Within r2SCAN+D3(BJ)+SOC, a neutral Sb-on-Mg antisite defect in tetragonal MgCu2SbS4 in I-42m (vs. pure elements, 32 atoms/cell) (remark: doubtful: it includes the strain energy of another functional's geometry) is found to have an E_f of 3.8 eV. A neutral Na-on-La antisite defect in monoclinic NaSr2LaS4 in P2/m (vs. pure elements, 32 atoms/cell) was studied in N12 (remark: doubtful: it includes the strain energy of another functional's geometry), where its E_f equals 6.1 eV. Within rev-vdW-DF2, a neutral In-on-Ir antisite defect in tetragonal Ir2Ni4In2C in P4/mmm (vs. pure elements, 36 atoms/cell) (remark: doubtful: it includes the strain energy of another functional's geometry) is found to have an E_f of 1.6 eV. A neutral Ru-site vacancy (site 2 of 7) in monoclinic Ti3Ta2Nb2Ru7 in Pm (vs. pure elements, 28 atoms/cell) was studied in r2SCAN, where its E_f equals 2.1 eV. A neutral native Ti interstitial in orthorhombic NbTi3O8 in Pmm2 (vs. pure elements, 24 atoms/cell) was studied in PBEsol (remark: doubtful: the cell isn't fully relaxed), where its E_f equals 1.5 eV. Within HSE06+D3(BJ), a neutral Sn vacancy (next to 2 S and 4 Se) in Sn3PtS4Se4 in Pm (24-atom cell, from the pure elements) (remark: doubtful: it includes the strain energy of another functional's geometry) is found to have an E_f of 4.5 eV. A neutral Sb-on-P antisite defect in tetragonal In4PAs2Sb in P-42m (vs. pure elements, 32 atoms/cell) was studied in LDA (remark: doubtful: it includes the strain energy of another functional's geometry), where its E_f equals 0.0 eV. A neutral Pt-site vacancy (next to 4 Pt and 4 Zn) in orthorhombic La2Pt5Zn5 in Pmmm (vs. pure elements, 24 atoms/cell) was studied in PET-OMAD-S (machine-learned potential), where its E_f equals 1.5 eV. Within r2SCAN+SOC, a neutral Al-on-Ge antisite defect in trigonal CoAl6Ge2 in P31m (vs. pure elements, 27 atoms/cell) (remark: doubtful) is found to have an E_f of 0.2 eV. A neutral Mn-on-Cl antisite (site 2 of 2) in Na2PbMnCl6 in R3 (30-atom cell, from the pure elements) was studied in r2SCAN+rVV10, where its E_f equals 5.3 eV. A neutral N-site vacancy (site 2 of 4) in tetragonal ZrTi5N6 in P4/mmm (vs. pure elements, 48 atoms/cell) was studied in PBEsol, where its E_f equals 3.0 eV. Within PBEsol, a neutral O-site vacancy (next to 1 Te) in rhombohedral Ba2La2CoTe2O12 in R-3 (vs. pure elements, 38 atoms/cell) is found to have an E_f of 2.3 eV. Within LDA, a neutral Co-on-Ga antisite in HfCo2Ga in Fm-3m (32-atom cell, from the pure elements) (remark: doubtful) is found to have an E_f of 2.0 eV. Within HSE06, a neutral B-site vacancy in trigonal HfZr2B6 in P-31m (vs. pure elements, 27 atoms/cell) (remark: doubtful: it includes the strain energy of another functional's geometry) is found to have an E_f of 3.8 eV. A neutral Zr-on-Hf antisite defect (site 2 of 3) in trigonal Hf3ZrC2Sn2 in P3m1 (vs. pure elements, 32 atoms/cell) was studied in HSE06 (remark: doubtful: it includes the strain energy of another functional's geometry), where its E_f equals -0.2 eV. A neutral Rh-on-Sn antisite defect (site 1 of 3) in tetragonal Ba2RhIr3Sn4 in P-4m2 (vs. pure elements, 30 atoms/cell) was studied in SevenNet-l3i5 (machine-learned potential), where its E_f equals 1.3 eV. Within SCAN+rVV10, a neutral native Mg interstitial in monoclinic Mg2Cd3ZnSe6 in Cm (vs. pure elements, 36 atoms/cell) (remark: doubtful: it includes the strain energy of another functional's geometry) is found to have an E_f of 0.7 eV. A neutral Ir vacancy in La4IrPdTe2 in P2/m (32-atom cell, from the pure elements) was studied in optB88-vdW (remark: doubtful: it includes the strain energy of another functional's geometry), where its E_f equals 2.0 eV. Within HSE06, a neutral Sb-on-Ga antisite defect in orthorhombic Hf5Ga2Sb in Fmmm (vs. pure elements, 32 atoms/cell) (remark: doubtful: it includes the strain energy of another functional's geometry) is found to have an E_f of -0.4 eV. A neutral P-site vacancy (site 4 of 4) in trigonal HfZr3P4 in P3m1 (vs. pure elements, 32 atoms/cell) was studied in r2SCAN+D3(BJ), where its E_f equals 4.3 eV. A neutral Cu-site vacancy (next to 2 Cu and 6 Sn) in monoclinic AuCu6Sn5 in Pm (vs. pure elements, 24 atoms/cell) was studied in r2SCAN+rVV10+SOC (remark: doubtful: it includes the strain energy of another functional's geometry), where its E_f equals 0.6 eV. A neutral N-site vacancy in trigonal KAg3CdC6N6 in P312 (vs. pure elements, 34 atoms/cell) was studied in HSE06 (remark: doubtful: it includes the strain energy of another functional's geometry), where its E_f equals 5.8 eV. Within HSE06, a neutral H interstitial in monoclinic MnAlB in C2/m (vs. pure elements, 36 atoms/cell) (remark: doubtful: it includes the strain energy of another functional's geometry) is found to have an E_f of 0.7 eV. Within PBEsol, a neutral Pt vacancy (next to 2 Al and 10 Pt) in Pt7Al in Fm-3m (32-atom cell, Al-rich) is found to have an E_f of 0.8 eV.